First-principles data

Q: What does HSE06 give for Bi2Hg3O6 in R-3c?
A: The calculated band gap is 3.46 eV.

Q: What does r²SCAN give for Na₆Be₃(BO₃)₄ in R3c?
A: The net magnetic moment is 0.00 μB per atom.

Task: estimate the r²SCAN result for Th3P4-type Ti3N4 in I-43d (temperature: 300, carriers: electrons, doping: 19).
Answer: calculated band gap of the bands used 0.53 eV

Q: What does r²SCAN give for SnBrF in P2₁2₁2₁?
A: The electronic permittivity by r2SCAN is 4.02.

Q: What does r2SCAN+rVV10 give for Au₂SiTe₃ in Cc?
A: The net magnetic moment is 0.00 μB per atom.

Task: estimate the TASK result for Sc₂WO₆ in P4₂/mnm.
Answer: calculated excess of the least direct gap over the band gap in TASK 0.00 eV

Q: What does r²SCAN give for a Pd₉Zn₁₀(001) slab in Immm?
A: The work function is 3.34 eV.

Q: What does r²SCAN give for Co₄Sn₆Te₃S₃ in R3?
A: The volume is 21.4 Å³ per atom.

Task: estimate the r²SCAN result for YCuPO in P4/nmm.
Answer: formation energy -1.94 eV per atom

Task: estimate the r²SCAN result for ZnBeO₂ in I4̄2d.
Answer: bulk modulus 183 GPa

Q: What does r2SCAN+D4 give for BiSbS3 in C2/m?
A: The density is 5.40 g/cm³.

Q: What does r2SCANh give for K₂CdSnTeSeS₂ in P1?
A: The net magnetic moment is 0.00 μB per atom.

Q: What does PBEsol give for Ba₅Pd₄S in P4₂/mmc?
A: The shear modulus is 17 GPa and the Young's modulus is 45 GPa.

Q: What does r²SCAN give for W2OsIr in Pmm2?
A: The density is 20.85 g/cm³, the energy above competing phases is 99 meV/atom, the cohesive energy is 7.88 eV/atom and the states at Fermi level is 0.86 per eV per atom.

Q: What does DD-r2SCANH with spin-orbit coupling give for FrH in Pm3̄m?
A: The calculated band gap is 4.40 eV.

Q: What does r²SCAN give for PbTaO₃F in P2₁/c?
A: The density is 8.37 g/cm³, the energy above competing phases is 53 meV/atom and the cohesive energy is 6.00 eV/atom.

Q: What does r²SCAN give for BeGa2O4 in P21/m?
A: The volume is 11.2 Å³ per atom.

Q: What does Boltzmann equation in PET-OMat, on a structure that the potential relaxed and DFT didn't give for MgNiO₂ in P4/mmm (temperature: 300, grain: 20) (remark: without scattering by spins)?
A: The lattice thermal conductivity along b at 300 K by the Boltzmann equation in a learned potential is 33.76 W/(m K), the lattice thermal conductivity along c at 300 K by the Boltzmann equation in a learned potential is 30.64 W/(m K) and the mean lattice thermal conductivity in grains of 20 nm at 300 K by the Boltzmann equation in a learned potential is 9.16 W/(m K).

Task: estimate the r²SCAN result for Fe₄Ge in I4/m.
Answer: largest atomic moment 2.71 μB, magnetisation 1.98 T, size of the spin polarisation at Fermi level 35 % and lead of parallel spins over the best other order 73 meV per magnetic atom

Q: What does r2SCAN+rVV10 give for Ca₉Sn₃Si₄O₁₆I₈ in P1?
A: The volume is 21.2 Å³ per atom.

Task: estimate the r2SCAN+rVV10 result for AlSi8S in P-3m1 (temperature: 300).
Answer: lattice thermal conductivity in its best direction at 300 K by the Boltzmann equation in r2SCAN 55.18 W/(m K), mean lattice thermal conductivity with one isotope of each element at 300 K by the Boltzmann equation in r2SCAN 40.09 W/(m K), share of the heat-carrying phonons' scattering that is by four-phonon collisions at 300 K by the Boltzmann equation in r2SCAN 6.4 %, free path beyond which half of the heat is carried at 300 K by the Boltzmann equation in r2SCAN 95.0 nm, lattice thermal conductivity along a at 300 K by the Boltzmann equation in r2SCAN 55.18 W/(m K) and lattice thermal conductivity along b at 300 K by the Boltzmann equation in r2SCAN 55.18 W/(m K)

Q: What does HSE06 give for BaTeF6 in P21?
A: The calculated least direct gap is 6.20 eV.

Q: What does r2SCAN, for the best-conducting or the mean polarisation give for ZnHf2S4 in P-3m1 (remark: above a zero of ε1 at 1.87 eV that is too damped to count)?
A: The energy of the lowest plasmon for the best-conducting or the mean polarisation is 19.84 eV.

Q: What does r²SCAN give for Li₅US₅ in C2/m?
A: The shear modulus is 22 GPa and the Young's modulus is 56 GPa.

Q: What does r²SCAN give for In₅Nb₁₁O₃₀ in R3m?
A: The density is 5.04 g/cm³ and the energy above competing phases is 63 meV/atom.

Q: What does r²SCAN give for Cu4Ga3AlSe8 in P-4?
A: The density is 5.35 g/cm³, the energy above competing phases is 1 meV/atom and the cohesive energy is 3.61 eV/atom.

Task: estimate the isotropic Eliashberg theory in r2SCAN result for CaGe in Cmcm (spin-orbit: if heavy).
Answer: superconducting temperature by isotropic Eliashberg theory 0.0 K

Task: estimate the r²SCAN result for the (021) surface of Sr2PtSb2 in Cmc21 (remark: may be polar).
Answer: surface energy 0.76 J/m²

Task: estimate the r²SCAN result for AlF3 in Fd-3m (temperature: 300).
Answer: lattice thermal conductivity along c at 300 K by the Boltzmann equation in r2SCAN 13.98 W/(m K)
When AlF3 (phase not stated) is measured, the thermal conductivity is 0.31 W/(m K) (cross-plane, 0.194-0.544 um film on sapphire).

Q: What does r²SCAN give for a Si₁₅C₁₆P(110) slab in I4̄3m?
A: The surface energy is 2.90 J/m².

Task: estimate the r2SCAN+rVV10 result for PbSn₂TeSe₂ in Pnma.
Answer: shear modulus 16 GPa and Young's modulus 40 GPa

Task: estimate the r²SCAN result for a TiO₂(101̄0) slab in P321.
Answer: surface energy 1.06 J/m²
In experiments on TiO2 (rutile, P42/mnm), the mean surface energy is 2.2 J/m² (calorimetry).